{"compound": "α-quartz SiO2(10-10) with 7.6 vicinal silanols per nm²", "system": "etch step (*O)3Si(OH) + HF(g) + NH3(g) → (*O)2SiF(OH) + *OH + NH3(g) (HF breaking the Si-O back bond, with NH3 as the proton's relay), 1.31 nm² cell", "method": "transition-state theory on RPBE//r2SCAN+rVV10", "remark": "r2SCAN+rVV10 missed its lab check on barriers; the products lie above the transition state", "log10 of the rate constant of crossing the barrier in s⁻¹ (from the adsorbed state, 25 °C)": -23.6, "log10 of the rate constant of crossing the barrier in s⁻¹ (from the adsorbed state, 250 °C)": -8.3, "log10 of the rate constant of crossing the barrier in s⁻¹ (from the adsorbed state, 600 °C)": -0.2}
{"compound": "glassy InGaZnO4", "system": "O atom (bonded to 1 In, 1 Ga and 1 Zn at 1.82 to 2.11 Å), non-defective cell, melt-quench realization 1", "method": "r2SCAN with semicore states", "remark": "such values missed their lab check; a learned potential made the glass", "quadrupole coupling C_Q of ¹⁷O [MHz]": 4.15}